1. dissociation of MoF4* into MoF3* and F* on Si-terminated hexagonal MoSi2(10-11): harmonic transition-state theory on rev-vdW-DF2 (remark: this method missed its lab check on barriers; the surface itself rearranges; a bond is so stretched that an adsorbate may be little more than its pieces) log10 of the reverse rate constant in s⁻¹ at 300 °C, per site at unit coverages -0.9
2. HCOOH(ads) on freestanding ML-WSe2, 0.66 intact molecules per nm²: r2SCAN+rVV10 distortion energy of the surface on adsorption 0.00 eV, adsorbate distortion energy 0.00 eV, E_int between the deformed adsorbate and surface -0.25 eV, nonlocal dispersion contribution to the adsorption energy -0.14 eV, change in zero-point energy upon adsorption 0.01 eV, highest-frequency harmonic mode of the adsorbate 3576 cm-1
3. the reaction CH2CHCH* → CH2CCH* + H* on Cu(111): harmonic transition-state theory on RPBE//rev-vdW-DF2 lg(k_fwd/s⁻¹) at 200 °C 1.3, lg(k_fwd/s⁻¹) at 300 °C 3.4, lg(k_fwd/s⁻¹) at 400 °C 4.9, log10 of the reverse rate constant in s⁻¹ at 300 °C, per site at unit coverages 5.2
4. gas-phase reaction Rh(hfac)(chd) → Rh(hfac) + chd, chd: 1,3-cyclohexadiene, hfac: hexafluoroacetylacetonato: PBE0-D3(BJ) closest Rh···C distance to the leaving ligand in the undissociated reactant 2.067 angstrom, longest Rh-C contact to the leaving ligand before dissociation, in the reactant 2.114 angstrom, overall Wiberg-Mayer bond order between the leaving ligand and the rest of the complex 1.99, Q_Bader(L), L = leaving ligand, reactant geometry 0.04 e, vertical electronic dissociation energy (unrelaxed fragments) 458 kJ/mol
5. first transition structure for H3O⁺-assisted scission of the Ge-O bond of Ge(OH)2F-OGe(OH)3, a molecular model of GeO2, by HF in water, 3 further explicit waters, etchant at 1 mol/L, its parts already together, associative path; at this point: Ge-F forms: ωB97M-V/SMD//B3LYP-D4 WBI(Ge–O_leaving) 0.78, partial charge on the central Ge from IAO population analysis 1.85 e, IAO charge on the leaving O -0.92 e, Wiberg bond index (WBI) for the incipient Ge–F bond 0.09
6. Co(0001) with a terrace F coverage of 4.8 nm⁻², etch step *CoF + *F → CoF2(g) (the Co is an adatom, and takes F from the terrace), simulation cell with a 0.84 nm² cross-section parallel to the surface: r2SCAN+rVV10 (remark: not checked against measurements; the open-shell product is less sure) energy of the desorbed gaseous product relative to its adsorbed state 2.66 eV
7. system of two uncharged Te atoms in free space, lowest electronic state found, unrestricted calculation: scalar-relativistic r2SCAN expectation value of S² at a separation of 0.35 Å 2.01, expectation value of S² at a separation of 0.4 Å 2.00, expectation value of S² at a separation of 0.45 Å 2.01, expectation value of S² at a separation of 0.5 Å 2.01, expectation value of S² at a separation of 0.6 Å 2.01, expectation value of S² at a separation of 0.7 Å 6.01
8. the gas-phase dissociation CuCl(OH2)⁺ → CuCl⁺ + H2O: ωB97M-V//ωB97X-D3(BJ) (remark: not checked against measurements; the double hybrid and the other functionals disagree) dissociation energy (T = 0 K) 2.16 eV
9. O3 adsorption on clean P6_3mc ZnO(10-10), 0.75 intact molecules per nm²: rev-vdW-DF2//r2SCAN+rVV10 (remark: the gap nearly closes, so it's sensitive to the cell and method) adsorption energy E_ads (negative = exothermic) -0.96 eV
10. C2H2* → 2 CH* on CO-precovered Rh(111) (6.0 CO/nm²), 1.01 nm² of surface per periodic cell: r2SCAN+rVV10//rev-vdW-DF2 (remark: not checked against measurements; the slab's lower magnetic state isn't used) reaction energy for separately adsorbed reactants and products -0.42 eV
11. the gas-phase dissociative ionization e⁻ + Mo(PhEt)(CO)2 → Mo(PhEt)(CO) + CO⁺ + 2 e⁻, PhEt: ethylbenzene: r2SCAN-D4//ωB97X-D3(BJ) (remark: not checked against measurements) thermodynamic threshold energy at 0 K 16.22 eV
12. W adatom on freestanding monolayer 2H-WS2 under 2% biaxial tensile strain: DFT-HSE06 (remark: the same atoms are lower as another defect; a charge is only barely stable; such values missed their lab check) ε(0/-) − Ev 1.82 eV, Ec − ε(0/-) 0.05 eV, ε(0/-1) − E_vac -4.20 eV
13. In-Ga-Zn oxide (amorphous, 1:2:1 metal atomic ratio), O atom (bonded to 1 In and 2 Ga; 3.87 Å from the defect) at interstitial H (charge +1; as a hydroxyl; nearest metals Zn at 2.4 Å, In at 2.6 Å, In at 2.6 Å, Ga at 2.9 Å and Ga at 3.0 Å): DFT-r2SCAN (remark: such values missed their lab check; a learned potential made the glass) ¹⁷O quadrupolar coupling constant C_Q 5.26 MHz, EFG tensor asymmetry 0.39
14. W (110), bare, isopropoxodimethylaluminium adsorbed on a full inhibitor layer of bis(dimethylamino)dimethylsilane (bound by SiMe2(NMe2)2 → SiC4H12N* + C2H6N*; 1.3 per nm²), less one molecule per cell,, cell footprint 1.48 nm²: r2SCAN+rVV10 (remark: not checked against measurements) molecular ΔE_ads (negative for binding) -2.74 eV
15. B-Nb2O5 (space group C2/c), point defect Ru_i: r2SCAN with HSE06 band edges (remark: a lower state may be missing; less sure for a partly filled d or f shell; an unsure finite-size correction; a charge may not be stable; the host's gap is unsure) ε(5+/4+) − Ev 1.74 eV, Ec − ε(5+/4+) 2.32 eV, ε(4+/3+) − Ev 1.94 eV, Ec − ε(4+/3+) 2.12 eV
16. OSG (SiCOH) with two methyl groups per three Si atoms (modeled as Si27C18O45H54), one Kr atom: PBE0-D3(BJ) on r2SCAN+rVV10 geometries (remark: not checked against measurements; the glass is a bond-switching model) median over 5 cells of the minimum solution energy (relative to the free gas, negative if bound) -0.24 eV